compound  symmetry  case  method  largest spin moment on one atom [μB]  energy relative to the unstrained cell [meV/atom]  uniaxial stress, positive in tension [GPa]
NiC2N2SeS  Cm, No. 8  uniaxially strained by +3% along [010], zero transverse strain  r2SCAN+rVV10  1.472  2.220  1.387